When an In atom (bonded to 5 O; 3.41 Å from the defect) at an O vacancy holding two H (charge 0; as two H on metals; the missing O was bonded to 3 Ga; nearest metals Ga at 1.6 Å, Ga at 2.1 Å, Ga at 2.8 Å, Ga at 2.9 Å and Zn at 3.3 Å) in amorphous InGaZnO4 cooled from the melt at 3 K/ps is calculated with r²SCAN (remark: such values missed their lab check, which had only other elements; a learned potential made the glass; includes a lasting rearrangement of the glass), the quadrupole coupling C_Q of ¹¹⁵In is -239 MHz and the field-gradient asymmetry η is 0.34.

We ran r²SCAN on an In atom (bonded to 6 O; 3.35 Å from the defect) at interstitial H (charge -1; as H on metal; nearest metals Zn at 1.6 Å, Zn at 1.7 Å, In at 3.0 Å, Zn at 3.3 Å and In at 3.4 Å) in amorphous In-Zn oxide (In:Zn = 2:1) (remark: such values missed their lab check, which had only other elements; a learned potential made the glass; usually not the lowest form at this charge) and found that its quadrupole coupling C_Q of ¹¹⁵In is 276 MHz and its field-gradient asymmetry η is 0.33.